According to r2SCAN+rVV10 and r2SCAN, Pb9TiO11 [P4] has a mean energy of the longitudinal polar phonons of 52 meV.

At the r²SCAN level, Ti(TeO3)2 [P21/c] shows a mean energy of the longitudinal polar phonons of 59 meV.

At the r2SCAN+rVV10 and r2SCAN level, KPt2Se3 [R-3m] shows a mean energy of the longitudinal polar phonons of 15 meV.

According to r2SCAN+rVV10 and r2SCAN, CaBi2Te4 [R-3m] has a mean energy of the longitudinal polar phonons of 15 meV.

According to r²SCAN, Al3BC [P63/mmc] has a mean energy of the longitudinal polar phonons of 46 meV.

According to r2SCAN+rVV10 and r2SCAN, CdAlSbTe [R3m] has a mean energy of the longitudinal polar phonons of 25 meV.

At the r²SCAN level, La3CuSnS7 [P63] shows a mean energy of the longitudinal polar phonons of 30 meV.

At the r2SCAN+rVV10 and r2SCAN level, RbDyS2 [R-3m] shows a mean energy of the longitudinal polar phonons of 35 meV.